With r²SCAN, we obtain for RuBe3 (No. 51) a density of 5.74 g cm⁻³, an energy above the convex hull of competing phases of 18 meV per atom and a cohesive energy per atom of 4.81 eV/atom.
Calculations on Mn7CoBi4Sb4 (No. 2) with r²SCAN yield a net magnetization of 1.75 μB per atom.
With Boltzmann equation in PET-MAD, on a structure that the potential relaxed and DFT didn't, we obtain for Cd2SbI (I-42d) (temperature: 300) an average phonon linewidth as a percentage of frequency at 300 K from a BTE calculation with a machine learning potential (MLP) of 13.06 %.
Calculations on Cs3(P2O2F10)(PF6) (No. 2) with r²SCAN+rVV10 yield an average volume per atom of 15.5 Å³ per atom.
With HSE, we obtain for CuAsSe (No. 62) a theoretical minimum direct band gap of 0.24 eV, a density of 5.53 g cm⁻³ and an energy above the convex hull of competing phases of -41 meV per atom. In the lab, CuAsSe (Pbcn) shows a density of 5.5 g/cm³ (single crystal, measured density).
Calculations on Na4Pt2O (I4/mmm) with r²SCAN yield a modulus of rigidity (G) of 34 GPa and an elastic modulus of 89 GPa.
With r²SCAN, we obtain for the (0001) surface of AgSe (R-3m) a work function of 5.91 eV.
Calculations on CsZnInAs2 (No. 14) with a photodiode's simulation (drift-diffusion, with HSE06's gap and carriers and r²SCAN's spectrum) yield a photodetector bandwidth of 8.99 GHz, a bandwidth × quantum efficiency of 0.66 GHz, a J_sat of 3775.5 A/cm² and a quantum efficiency at a wavelength of 940 nm of 7 %.
Calculations on CuZnAuSiTe4 (No. 82) (temperature: 600, bands: hse06, carriers: holes, doping: 19) with AMSET without the carriers' screening of phonons (r²SCAN's bands fitted to HSE06's, with spin-orbit coupling) yield an AMSET-calculated hole mobility μ_h at 600 K of 92 cm² V⁻¹ s⁻¹, a hole drift mobility along the second-best axis at T = 600 K from AMSET of 86 cm² V⁻¹ s⁻¹, a ratio of POP to total scattering rate for holes in the pristine crystal at T = 600 K of 91 %, a hole POP scattering rate at 600 K (undoped crystal) of 39.3 per ps, an AMSET carrier mobility at a p-type doping level of 10¹⁹ cm⁻³ and T = 600 K of 68 cm² V⁻¹ s⁻¹ and an AMSET electrical conductivity at 600 K for a hole concentration of 10¹⁹ cm⁻³ of 108 S/cm.
With r²SCAN, we obtain for a (1 0 1)-oriented Ag2Ge2Sb2Se5S surface (No. 4) a valence band maximum below the vacuum level of 5.56 eV.
With r²SCAN, we obtain for NaGeSi5 (Pnma) a current spin polarisation (positive for majority spin) of 0.00 %, a lowest intraband plasma frequency over all polarization directions of 1.90 eV, a plasma frequency maximized over polarization directions of 5.55 eV, a resistivity scaling figure of merit ρ_0 × λ of 24.3 10⁻¹⁶ Ω m², a (ρλ)_min (best transport axis) of 13.1 10⁻¹⁶ Ω m² and a highest ρλ among the transport axes of 65.5 10⁻¹⁶ Ω m².
With perturbation theory (r²SCAN), we obtain for InGaTe2 (No. 160) (temperature: 600, bands: hse06, carriers: electrons, doping: 19) an ion-clamped dielectric constant passed to AMSET of 8.7.
With r²SCAN+rVV10, we obtain for AgCuZnAlSe4 (P3m1) a hyperbolic bandwidth of 0.30 eV, a chroma of 7, a lightness in CIE L*a*b* colour space of 52, a CIELAB red–green component of 1, a CIELAB b* of -7 and a plasma energy (minimum over polarisation directions) of 0.11 eV.
With HSE06 with spin-orbit coupling, we obtain for russellite bismuth tungstate a HSE06 overall share of conduction-band-edge spins along a single axis of 99 %, a HSE06+SOC band gap indirectness (E_dir − E_g) of 0.00 eV, a ΔE_valley (VBM, HSE06) of 0.000 meV, a Rashba character of the spin texture around the conduction band minimum in HSE06 of 39 % and a HSE06 Rashba fraction of the VBM spin texture of 0.00 %.
Calculations on TiW18O38 (No. 5) with r²SCAN+U (remark: the magnetic order is undecided) yield a net magnetization of 0.63 μB per atom.
With r²SCAN, we obtain for a (1 0 0)-oriented HgAl2SnP4 surface (No. 82) a γ_surf of 0.84 J m-2.